Simulation summary

Q: What does HSE06@PBE give for ordered Ga0.75Al0.25As (space group #156)?
A: The computed bandgap energy is 1.4 eV.
In experiments on Ga0.75Al0.25As (alloy, F-43m), the band gap is 1.81 eV (film, 300 K, direct, reflectivity).

Task: estimate the LAK result for wurtzite AlN (remark: doubtful: it includes the strain energy of another functional's geometry).
Answer: formation energy -1.6 eV atom⁻¹
When it is measured, the formation enthalpy is -318 kJ/mol (hexagonal, 298 K).

Task: estimate the PBE result for the (10-10) surface of C14 Be2V (space group P63/mmc) (7.5 Å film).
Answer: E_vac − E_F 3.9 eV

Task: estimate the PBE0@PBE result for ordered Ge0.1Si0.9 (space group #160).
Answer: computed largest energy gap near the Fermi level 1.703 eV and computed highest occupied to lowest unoccupied eigenvalue gap 1.703 eV